crystal & space group & case & method & remark & defect formation energy of dissolved Ge, chemical potentials set by bulk Ge and N2 [eV] \\
\hline
NV2 & P-31m & germanium dopant on a nitrogen site, lowest-energy inequivalent site & optB86b-vdW on r²SCAN geometries & not checked against measurements & 6.44 \\